## NiCu, (101) slab, about 8 Å thick ({111} on the underlying cubic axes)
DFT (LDA) results
workfunction: 5.39 eV

## tetragonal ordered In0.5Ga0.5Se(110) surface [P4/mmm], 5.7 Å film
DFT-PBEsol results
workfunction: 4.45 eV